Simulation summary

According to one-shot HSE06 on r2SCAN+rVV10 orbitals and geometries, a vacuum-separated Hf<sub>0.5</sub>Zr<sub>0.5</sub>O<sub>2</sub> (100) slab containing 8 cation planes and constructed from the tetragonal structure (space group P42/nmc) (indexed on a 3.6 × 3.6 × 5.2 Å cell, Hf and Zr in alternate planes, with 5 H2O taken up on each face per 37 Å² cell) (remark: not checked against measurements; it may have no barrier to the lower form; some molecules are loosely bound and turn easily; sensitive to the arrangement of H; only metastable; the k-mesh can miss a band edge) has an electron affinity (from the bulk band edge, mean of both faces) of 0.70 eV.
According to r2SCAN+rVV10, an antipolar Pbca HfO<sub>2</sub> (210) slab in vacuum (3 cation layers) (indexed on a 10.0 × 5.2 × 5.0 Å cell, bare) (remark: not checked against measurements; it may have no barrier to the lower form; only metastable; the k-mesh can miss a band edge) has an electron affinity (face with the higher vacuum level) of 2.17 eV.